| Compound | Space group | Method | Remark | Maximum zone-center phonon frequency (no LO-TO splitting) [1/cm] |
|---|---|---|---|---|
| cubic Mg₃CdS₄ | P4̄3m | DFT-r2SCAN | without LO-TO splitting | 343 |